According to r²SCAN, the point defect S_Se in α-cadmium indium selenide (substituted fraction x = 1/16) has a substitution energy of -0.05 eV.

At the optB88-vdW level, the point defect Hg_Na (site 3 of 3) in sodium bismuth oxide (Na₃BiO₄) (#13) (substituted fraction x = 1/12) (remark: doubtful: it includes the strain energy of another functional's geometry) shows a substitution energy of 2.75 eV.